formula  symmetry  method  ΔE_f [eV/atom]
monoclinic Ba2SnO2Se2  P2_1/m  r²SCAN  -2.05
orthorhombic AlB2N3  Cmc2_1  PET-OMAD-S (machine-learned potential)  -1.26
Au5Ag  P-62m  TM  -0.02
tetragonal Y2Ga2Ti2N  I4/mmm  PET-MAD-S 1.6 (machine-learned potential)  0.04